Formula; Symmetry; Case; Theory; E_f [eV per atom]
trigonal Ge2 Sb1 Te5 Y1; No. 156; P3m1 configuration, 10% heteroatomic pairs; rVV10; -0.40